Task: estimate the r2SCAN+rVV10 result for the band of the Si-C stretch of CH3 bonded to Si (mixed with the wag of SiH2 bonded to C and Ge; one mode per cell) at the reacting site after the step SiH3CH3(g) → SiH2CH3* + H* (at the two atoms of one dimer (bare Ge and bare Ge)) on Si(001)-2×1 with all other surface sites capped by H (A_cell = 2.4 nm²) (remark: the product may have lower forms).
Answer: mean length of the stretching bonds 1.869 Å, Cartesian force constant between the bond's two atoms (along the bond) 14.4 eV/Å² and share of the named motion in the band 61 %

Q: What does rev-vdW-DF2 give for the band of the O-H stretch of weakly hydrogen-bonded OH bonded to Si (the higher in wavenumber of 2 such; one mode per cell) at the reacting site before the step Hf-O-H* + HfCl4 → Hf-O-HfCl3* + HCl (earlier: HfCl4 binds at O-H and loses Cl as HCl, then H2O replaces the grafted group's Cl with OH, releasing HCl (three times)) on SiO2(101) (α-cristobalite, 4.9 single silanols/nm²) (A_cell = 1.6 nm²)?
A: The mean length of the stretching bonds is 0.977 Å.

Q: What does r2SCAN+rVV10 give for the band of the Ge-Si stretch of SiH2 bonded to Ge and Si (one mode per cell) at the reacting site after the step Si2H6(g) → Si2H5* + H* (at neighbouring atoms of two dimers in one row (bare Ge and bare Ge)) on bare germanium (001) surface with a 2×1 reconstruction (A_cell = 2.6 nm²) (remark: the product may have lower forms)?
A: The mean length of the stretching bonds is 2.379 Å, the Cartesian force constant between the bond's two atoms (along the bond) is 8.2 eV/Å² and the share of the named motion in the band is 76 %.

Task: estimate the DFT-PBEsol result for the band of the Si-O stretch of O bonded to two Al and Si (mixed with the skeletal bend at Si bonded to two C, N and O; one mode per cell) at the reacting site after the step O-H* + SiMe2(NMe2)2 → O-SiMe2(NMe2)* + HNMe2 on hydroxyl-terminated α-Al2O3(0001) (15.3 μ-OH/nm²) (A_cell = 1.4 nm²) (remark: the product may have lower forms).
Answer: mean length of the stretching bonds 1.652 Å